Calculated properties

DD-RSH-CAM run on NaCl-type LiH, Cd incorporated on the Li sublattice (Cd_Li) (remark: further charges may be stable) finished: trap level E_t − E_v (+/−) = 4.55 eV, trap depth E_c − E_t (+/−) = 0.54 eV
r²SCAN with HSE06 band edges run on KNaNdTaO5 (space group P4/nmm, no. 129), N incorporated on the O sublattice (N_O), 2c lattice site at (0.25, 0.25, 0.97) in reduced coordinates (remark: 4f levels left out) finished: trap level E_t − E_v (0/−) = 1.91 eV, trap depth E_c − E_t (0/−) = 3.07 eV
hybrid DFT (HSE06) run on β-BaAlF5, Si incorporated on the Al sublattice (Si_Al), at (0.42, 0.61, 0.65) on a 4e lattice site finished: trap level E_t − E_v (+/−) = 7.66 eV, trap depth E_c − E_t (+/−) = 2.01 eV
DD-RSH-CAM run on BiAsO4 (space group P21/c), interstitial H finished: trap level E_t − E_v (+/−) = 4.51 eV, trap depth E_c − E_t (+/−) = 1.30 eV
DD-RSH-CAM run on YBi(PO4)2 (space group I-4m2, no. 119), Sn incorporated on the Bi sublattice (Sn_Bi) finished: trap level E_t − E_v (+/−) = 3.51 eV, trap depth E_c − E_t (+/−) = 4.15 eV
hybrid DFT (HSE06) run on Ca4AsPO (space group I4mm, no. 107), H interstitial (H_i) finished: trap level E_t − E_v (+/−) = 1.18 eV, trap depth E_c − E_t (+/−) = 0.85 eV
PBE0 run on α-Al2O3 (space group R-3c), C on Al's site next to interstitial H (remark: C_Al–H_i(-2) has rearranged away from the named sites) finished: trap level E_t − E_v (0/2−) = 6.05 eV
PBE0 run on monoclinic ZrO2 (space group P21/c), La on Zr's site next to Si on Zr's site (remark: the host may rearrange around La_Zr–Si_Zr(+1)) finished: trap level E_t − E_v (+/0) = 0.90 eV